First-principles data

Compound; Space group; Case; Functional; Density of states within about 0.2 eV of the Fermi level [states/eV per atom]; Mean Fermi velocity [10⁵ m/s]; Energy relative to the unstrained cell [meV/atom]; Mean in-plane stress, positive in tension [GPa]
tetragonal CuRuMg2; P4/mmm, tetragonal; +3% biaxial strain in the (110) plane, other dimensions held; r²SCAN; 0.462; 4.473; 19.12; 6.419